1. IrAg2Zn5 (C2/m, no. 12), Fe_Ir, sublattice concentration 1/4: r²SCAN lattice constant a 5.585 Å, lattice constant b 5.587 Å, lattice constant c 7.954 Å, mean distance from the doped site to its 12 nearest neighbours 2.692 Å, change in volume per atom -0.205 %
2. Sr4YTe5(110) surface (I4/m, no. 87), film thickness 7.2 Å: r²SCAN density of states within about 0.2 eV of the Fermi level 0.446 states/eV per atom
3. TeO2 (Pmc2_1, no. 26): RS-DDH median energy of the optical transitions 8.075 eV
4. SrCu3(11-20) surface (R-3m, no. 166), film thickness 8.3 Å: r²SCAN mean distance to the nearest neighbour 2.545 Å, distance between the film's outermost nuclei 6.583 Å, shortest distance between two atoms 2.390 Å
5. Rb2AsP2 (Fmmm, no. 69), V_P⁰, 30-atom supercell, referenced to the pure elements: PET-OMat-S+D3(BJ) (machine-learned potential) formation energy 0.6 eV
6. SrAgSi (P6_3/mmc, no. 194), C_i⁰, 24-atom supercell, referenced to the pure elements: r²SCAN+rVV10+SOC (remark: doubtful: it includes the strain energy of another functional's geometry) formation energy 2.2 eV
7. HfNbSn (I4/mmm): r²SCAN density of states within about 0.2 eV of the Fermi level 0.452 states/eV per atom
8. Mg2GeO4(010) surface (Pbam, no. 55), film thickness 9.0 Å: r²SCAN calculated smallest direct gap 3.965 eV [experimental value: Mg2GeO4 (spinel, Fd-3m): optical gap = 5.1 eV (film, spectroscopic ellipsometry)]